Computed values

Within RPBE, O_i at the asymmetric 70° GB (10 -6 -4 1)/(8 -6 -2 -9), hcp Ru (rank 26 among 137 sites, lowest MLIP energy first, solute density 0.99 nm⁻²) (remark: not checked against measurements) is found to have a segregation energy from its most stable site in bulk Ru (negative if bound) of -1.80 eV.